Calculated properties

PBE0@PBE run on InAl2GaAs3Sb [Cm], (010) surface, 4.2 Å film finished: ionization energy = 6.0 eV
PBE run on monoclinic AsLiSe2 [C2/m], (110) slab, film 16.2 angstroms in thickness (remark: doubtful: it includes the strain energy of another functional's geometry) finished: surface energy = 0.1 J/m²
PBEsol run on orthorhombic ordered Zr0.75Hf0.25O2 [Amm2], neutral point defect V_Zr (site 1 of 2), 24-atom supercell finished: net spin moment of the cell = 4 μB, largest spin moment on one atom = 0.622 μB
LDA run on rhombohedral NiPd [R-3m], (10-10) slab, film 6.1 angstroms in thickness finished: density of states within about 0.2 eV of the Fermi level = 1.655 states/eV per atom, spin polarisation near the Fermi level = -71.67 %, largest spin moment on one atom = 0.882 μB
LDA run on monoclinic GeSiTi [C2/c], (001) slab, film 10.9 angstroms in thickness finished: work function = 4.2 eV
PBE+D3(BJ) run on HfZrS4 [C2/m] finished: mean spacing of the layers = 5.735 Å
LDA run on monoclinic Mo2S6W [Cm], point defect Bi_Mo (site 2 of 2), 1 out of 6 finished: computed gap between filled and empty levels = 0.000 eV
PBEsol run on TiNiSi4 [P4/mmm] finished: lowest optical phonon at the zone centre (negative if imaginary) = 214.5 cm⁻¹